Cu_Si in alpha-quartz silicon dioxide (charge +1, spin 2, about C2 symmetry, nucleus: O with 2 Si at 1.59 to 1.63 Å, 4.29 Å from the atom with the most spin, mean of 2 alike) was studied in HSE06 (remark: a lower, rearranged state exists), where its ¹⁷O isotropic hyperfine coupling constant equals -0.75 MHz, its uniaxial hyperfine constant b of the oxygen-17 nucleus (A∥ = a + 2b) equals -2.52 MHz, its ¹⁷O quadrupole coupling constant equals -5.16 MHz, its η equals 0.32, its net spin within the atom's Voronoi cell equals 0.052 electrons and its s-orbital spin population in the atom's PAW sphere equals 0.001 electrons.

Rh_6/ML-MoS2 (ML = monolayer) (lowest-energy structure found, unreacted with the surface) was studied in rev-vdW-DF2 (remark: the same calculation in r2SCAN+rVV10 missed its lab check; rests on an intact structure that is metastable against reacting with the surface), where its energy required to break up into separate 3- and 3-atom clusters on the surface equals 1.98 eV.